Computed values

- MgZnO₂, Pmc2₁ phase, with 12.5% of Zn replaced by W (2.6 × 10^21 cm^-3), ordered alloy, periodic array of neutral dopants, at the undoped r2SCAN lattice, second-lowest competing form, site symmetry 1: DFT (r2SCAN) (remark: not checked against measurements) energy relative to the preferred form with site symmetry m 0.34 eV, mean nearest-neighbor distance of W 2.014 Å, shortest nearest-neighbor distance of W 1.815 Å, longest nearest-neighbor distance of W 2.133 Å, displacement of W from the lattice site 0.43 Å, magnetic moment per dopant 2 μB
- beta-Ga₂O₃ (C2/m) containing 1.6×10²¹ arsenic atoms per cubic centimeter in place of 4.17% of its gallium atoms, periodic array of neutral dopants, site beside 6 O, at the undoped r2SCAN lattice, lowest competing form, moved to the site beside 4 O, site symmetry m: DFT (r2SCAN) (remark: not checked against measurements) energy relative to the preferred form with site symmetry m 0.22 eV, mean nearest-neighbor distance of As 1.930 Å, shortest nearest-neighbor distance of As 1.823 Å, longest nearest-neighbor distance of As 2.165 Å, displacement of As from the lattice site 0.27 Å